Crystal; Space group; Case; Method; Result
Na2SrZnSb2; Pmc2_1; temperature: 300; r²SCAN; "proportion of heat-carrying phonon scattering due to four-phonon interactions in an r2SCAN BTE calculation at 300 K 18 %; MFP below which phonons contribute 50% of κ_lat at 300 K (r²SCAN, BTE) 6.1 nm"
La3NpO8; Cmc2_1; -; r²SCAN; E_f -3.42 eV atom⁻¹
Ba3Ge5; Cmcm; -; r²SCAN; E_f -0.64 eV atom⁻¹
Cr2TcAlSi5; I4mm; -; LDA; "absorption length at 30.4 nm (TDDFT) 51.1 nm; absorption length at 58.4 nm (TDDFT) 16.1 nm; TDDFT reflectance at 30.4 nm 0.20 %; TDDFT reflectance at 58.4 nm 37.0 %"
KRh2As2; I4/mmm; -; r²SCAN; "ρ_calc 6.11 g/cm^3; E_compound − E_competing phases -123 meV atom⁻¹; atomisation energy per atom 4.20 eV atom⁻¹; density of states at the Fermi level 0.29 per eV per atom"
rock-salt MnTe; -; (111) face; r2SCAN+rVV10; specific surface energy 0.50 J/m²
CaIrSi3; I4mm; -; r2SCAN+rVV10; total magnetic moment per atom 0.00 μ_B/atom
CuGaSi2As4; I-4; -; DD-r2SCANH with spin-orbit coupling; theoretical Eg 0.94 eV